First-principles data

1. Mg$_3$MoO$_6$ (space group R3): r2SCAN volume 10.5 Å³/atom
2. La2YSnN (space group P4/mmm): r2SCAN volume 25.3 Å³/atom
3. Sn$_4$S$_7$Te (space group R3m): LDA volume 23.5 Å³/atom
4. V$_6$Zn$_2$C (space group I4/mmm): vdW-DF3-opt1 volume 12.4 Å³/atom
5. AlB$_3$P$_4$ (space group R3m): r²SCAN+SOC volume 13.7 Å³/atom
6. Ca2MgO3 (space group Immm), at 3 GPa: mBEEF volume 12.3 Å³/atom
7. Sr$_3$In$_2$O$_5$Se (space group P4/mmm): PBEsol volume 17.2 Å³/atom
8. AgICl$_6$ (space group Fm$\bar{3}$m): PBEsol volume 32.6 Å³/atom